Calculated properties

The reaction [C4H9S]* + GaCl3 → Cl* + [C4H9S]GaCl2* at a full inhibitor layer of butanethiol (bound by BuSH → C4H9S* + ½ H2; 5.9 per nm²), less one molecule per cell, on clean (110) surface of molybdenum (1.54 nm² periodic slab model) was studied in rev-vdW-DF2//r²SCAN+rVV10 (remark: not checked against measurements; other bonds change too), where its reaction energy (from the separated reactants to the adsorbed products) equals -2.77 eV and its reaction energy (from the separated reactants to the separated products) equals 0.34 eV.
the transfer of one oxygen atom from adsorbed IrO(acac) to the Ir(211) surface to leave adsorbed Ir(acac) (acac: acetylacetonate) was studied in rev-vdW-DF2 (remark: this method puts whole depositions too far uphill), where its reaction energy (each species adsorbed separately) equals -0.40 eV.
Within HSE06-D3(BJ)//r²SCAN+rVV10, the etch step (*Si)2(*SiBr)SiBr → (*Si)2SiBr2 + *Si (Br moving from its neighbour; once the site has reacted with 1 Br2) on dimer-reconstructed clean (100) surface of silicon, p(2×2) with buckled dimers (in-plane supercell area: 1.18 nm2) (remark: not checked against measurements; other bonds change too) is found to have a reaction energy (to the product, at the best site found) of 2.47 eV.
SiH$_{2}$(ads) → SiH(ads) + H(ads) on the Rh(111) surface was studied in optB88-vdW//rev-vdW-DF2 (remark: not checked against measurements; a bond is so stretched that an adsorbate may be little more than its pieces), where its reaction energy (each species adsorbed separately) equals -0.60 eV.
Within rev-vdW-DF2//r²SCAN+rVV10, the etch step *RuO + *F → RuOF(g) (the Ru is an adatom, and takes F from the terrace) on Ru(0001) with a terrace F coverage of 1.0 nm⁻² (in-plane supercell area: 1.01 nm2) (remark: not checked against measurements; its electronic state is in doubt; the open-shell product is less sure) is found to have a reaction energy (to the separated products) of 4.65 eV.
COH* → CO* + H* on N/Ti-terminated TiN(100) was studied in r²SCAN+rVV10//rev-vdW-DF2 (remark: not checked against measurements), where its reaction energy (each species adsorbed separately) equals -0.86 eV.
Within ωB97M-V//r²SCAN+rVV10, the reaction O-H* + Ru(EtCp)2 → O-Ru(EtCp)* + EtCpH (Ru(EtCp)2 = bis(ethylcyclopentadienyl)ruthenium) at a full inhibitor layer of (dimethylamino)trimethylsilane (bound by SiMe3(NMe2) + H* → SiC3H9* + C2H7N; 2.7 per nm²), less one molecule per cell, on a-Al$_{2}$O$_{3}$ slab with 7.2 surface OH per nm² (1.11 nm² periodic slab model) (remark: not checked against measurements; one patch of a glass that a learned potential made; the slab has a lower form) is found to have a reaction energy (from the separated reactants to the adsorbed products) of 0.70 eV and a reaction energy (from the separated reactants to the separated products) of 2.22 eV.
the reaction N2* → 2 N* on Co/Si-terminated CoSi(100) precovered with 15.4 Si per nm² (periodic surface cell of 1.17 square nanometres) was studied in RPBE//rev-vdW-DF2 (remark: not checked against measurements; the surface itself rearranges), where its reaction energy (each species adsorbed separately) equals -1.79 eV.
the reaction MoO2NBr* → MoO2N* + Br* on Mo/N-terminated β-Mo2N(001) was studied in optB88-vdW//rev-vdW-DF2 (remark: this method puts whole depositions too far uphill), where its reaction energy (each species adsorbed separately) equals -0.34 eV.
The reaction Ru(tmm)(CO)3 → Ru(tmm)(CO)2* + CO* (Ru(tmm)(CO)3 = tricarbonyl(trimethylenemethane)ruthenium) at a full inhibitor layer of 1,3-dimethylimidazol-2-ylidene (bound by IMe → C5H7N2* + ½ H2; 3.4 per nm²) on clean (111) surface of copper (1.48 nm² periodic slab model) was studied in rev-vdW-DF2//r²SCAN+rVV10 (remark: not checked against measurements), where its reaction energy (from the separated reactants to the adsorbed products) equals -0.02 eV.
The reaction OH* + toluidine → C7H8N* + H2O (toluidine = p-toluidine) on a-HfO$_{2}$ slab with 6.7 surface OH per nm² (1.19 nm² periodic slab model) was studied in optB88-vdW//r²SCAN+rVV10 (remark: not checked against measurements; one patch of a glass that a learned potential made), where its reaction energy (from the separated reactants to the adsorbed products) equals -0.45 eV, its reaction energy (from the separated reactants to the separated products) equals 0.47 eV, its reaction energy (from the separated reactants to the separated products, with the surface annealed) equals 0.21 eV and its desorption energy of the gaseous product equals 0.92 eV.
The reaction Ru(tmm)(CO)3 → Ru(tmm)(CO)2* + CO (Ru(tmm)(CO)3 = tricarbonyl(trimethylenemethane)ruthenium) at a full inhibitor layer of acetic acid (bound by AcOH + OH* → C2H3O2* + H2O; 3.4 per nm²) on amorphous WO3 with 4.1 OH per nm² (a model of tungsten's native oxide) (1.46 nm² cell) was studied in HSE06-D3(BJ)//r²SCAN+rVV10 (remark: not checked against measurements; one patch of a glass that a learned potential made), where its reaction energy (from the separated reactants to the adsorbed products) equals 0.56 eV and its reaction energy (from the separated reactants to the separated products) equals 0.85 eV.
Within r²SCAN+rVV10//rev-vdW-DF2, the reaction CpH* → (Cp)* + H* on Si-terminated NiSi2(111) (remark: not checked against measurements) is found to have a reaction energy (each species adsorbed separately) of 0.34 eV.
Within rev-vdW-DF2, the reaction cyclo[CH(SiCl2)CHCHCHCH]* → cyclo[CH(SiCl)CHCHCHCH]* + Cl* on Si-terminated hexagonal MoSi2(10-11) (remark: not checked against measurements) is found to have a reaction energy (each species adsorbed separately) of -0.37 eV.
Within rev-vdW-DF2, the reaction Ni(acac)2* + H* → Ni(acac)* + Hacac* on Al/Ni-terminated NiAl(110) (Hacac: acetylacetone (enol), acac: acetylacetonate) (remark: this method puts whole depositions too far uphill) is found to have a reaction energy (each species adsorbed separately) of 0.13 eV.
The reaction [C2H3O2]* + MoF6 → F* + [C2H3O2]MoF5 at a full inhibitor layer of acetic acid (bound by AcOH + OH* → C2H3O2* + H2O; 3.4 per nm²) on amorphous SiO2 with 4.1 OH per nm² (1.45 nm² cell) was studied in rev-vdW-DF2//r²SCAN+rVV10 (remark: not checked against measurements; one patch of a glass that a learned potential made; the slab has a lower form), where its reaction energy (from the separated reactants to the adsorbed products) equals -0.61 eV.
Within r²SCAN+rVV10//rev-vdW-DF2, the reaction Ru(EtCp)* → Ru(cyclo[C(CHCH3)CHCHCHCH])* + H* on Al-terminated RuAl(100) (remark: this method puts whole depositions too far uphill) is found to have a reaction energy (each species adsorbed separately) of 0.91 eV.
the reaction (Cp)* → cyclo[CCHCHCHCH]* + H* on Si-terminated CoSi2(111) precovered with 16.1 Si per nm² (1.12 nm² cell) was studied in RPBE//rev-vdW-DF2 (remark: not checked against measurements), where its reaction energy (each species adsorbed separately) equals 0.23 eV.
Within optB88-vdW//rev-vdW-DF2, the dissociation of adsorbed SiHOCH(CH$_{3}$)$_{2}$ into adsorbed CH$_{3}$CH(CH$_{3}$)O and SiH on the Si-terminated C54 TiSi$_{2}$(111) surface (remark: not checked against measurements) is found to have a reaction energy (each species adsorbed separately) of 0.24 eV.
CH$_{3}$C(CH$_{2}$)CH$_{3}$* → CH$_{3}$C(CH$_{2}$)CH$_{2}$* + H* on Al/Sc-terminated Al$_{3}$Sc(111) was studied in RPBE//rev-vdW-DF2 (remark: not checked against measurements), where its reaction energy (each species adsorbed separately) equals 0.16 eV.
The reaction C (adatom) + Si (top layer) → C (top layer) + Si (adatom) (an adatom's exchange into the top layer) on clean Si(001)-2×1, strained by −1.5% in its plane (2.29 nm² cell) was studied in HSE06-D3(BJ)//r²SCAN+rVV10 (remark: not checked against measurements), where its reaction energy equals -0.59 eV.
the reaction CH3C(CH3)CH3* → CH3C(CH2)CH3* + H* on Ru/Si-terminated CsCl-type RuSi(110) was studied in RPBE//rev-vdW-DF2 (remark: not checked against measurements), where its reaction energy (each species adsorbed separately) equals 0.20 eV.
The reaction Si-N + HBr → Si-Br + H-N of one molecule with one Si-N bond in hydrogenated amorphous silicon carbonitride (SiCN:H) with 39% H (modelled as Si36N22C28H54) (mean over 3 typical bonds) was studied in rev-vdW-DF2 on r²SCAN+rVV10 geometries (remark: the same calculation in r2SCAN+rVV10 missed its lab check on reaction energies; the glass is a bond-switching model; many such bonds gave no path), where its reaction energy (from the free gas and the empty glass, negative if favourable) equals -0.23 eV.
Within RPBE//rev-vdW-DF2, the surface reaction CHCHC(a) → CCHC(a) + H(a) on the Si termination of TiSi(210) (unit cell axes b < c < a) (remark: not checked against measurements) is found to have a reaction energy (each species adsorbed separately) of 0.56 eV.